DFT results

LDA predicts that MgSiO3 post-perovskite [Cmcm] has a computed widest gap in the density of states around E_F of 5.075 eV and a computed HOMO-LUMO energy gap ΔE_HL of 5.075 eV. Measurements on MgSiO3 (enstatite, Pbca) find a band gap of 8.8 eV (300 K, normal-incidence specular reflectance).

PBEsol predicts that the (11-20) surface plane of Rh3NiAl6 [No. 156] (slab thickness = 4.1 Å) has a surface formation energy of 1.80 J/m2.

PBEsol gives Na substituting for Mg in MgVO3 [Cmcm] (1 in 6) a substitution energy of 1.32 eV.

PET-OMat-S (machine-learned potential) predicts that SmCo2B2 [No. 139] has a volume of 12.5 Å3/atom.

r2SCAN predicts that the (001) surface plane of Sc3SeS2 [No. 71] (slab thickness = 5.6 Å) has a density of electronic states g(E) within roughly 0.2 eV on either side of the Fermi level of 0.856 states/eV per atom.

r2SCAN gives a neutral interstitial He atom in V2O5 [No. 9] (28-atom simulation cell, V-rich chemical potentials) a formation energy of 0.00 eV.

r2SCAN predicts that the (100) surface plane of Ca6GaAl [No. 139] (slab thickness = 13.1 Å) (remark: doubtful) has a density of electronic states g(E) within roughly 0.2 eV on either side of the Fermi level of 0.783 states/eV per atom.

PBEsol gives a neutral N vacancy in Ta2WN3 [No. 143] (36 atoms per supercell, pure elements as reference) (remark: doubtful) a formation energy of 1.63 eV.

HSE06 gives an Y-on-Sc substitution (site 3 of 5) in Sc5Cu5O13 [No. 1] (20% Y doping) (remark: doubtful) a computed widest gap in the density of states around E_F of 0.660 eV, a computed HOMO-LUMO energy gap ΔE_HL of 0.510 eV, a net spin magnetisation per cell of 2 Bohr magnetons and a maximum local spin moment of 0.692 Bohr magnetons.

r2SCAN predicts that the (110) surface plane of TaCu2Al [No. 123] (slab thickness = 4.0 Å) has a surface formation energy of 1.85 J/m2.

OFR2 predicts that HfScNbB6 [P-6m2] has a volume of 9.6 Å3/atom.

PBEsol predicts that the (010) surface plane of SrN [No. 12] (slab thickness = 9.3 Å) has a surface formation energy of 0.82 J/m2.

PBEsol predicts that the (100) surface plane of NaBTiO4 [No. 82] (slab thickness = 7.4 Å) has an electron affinity χ of 4.16 eV.

PBEsol predicts that a Cd-on-Al substitution (site 2 of 2) in NbPt12Al3 [No. 123] (substitution level 1/6) has a substitution energy of 1.95 eV.

TASK predicts that CrPd5P [P4/mmm] has a density of electronic states g(E) within roughly 0.4 eV on either side of the Fermi level of 0.559 states/eV per atom, a spin polarization near E_F of 61.99 % and a maximum local spin moment of 3.827 Bohr magnetons.

r2SCAN predicts that Sc3In3Al2N8 [No. 5] has a lattice constant a of 6.378 angstrom, a unit-cell edge length b of 12.83 angstrom and a unit-cell edge length c of 5.414 angstrom.